We ran PBEsol on VFeSb (space group P6_3/mmc) (+1.5% [1-100] uniaxial strain) and found that its average volume per atom is 14.2 Å³ per atom.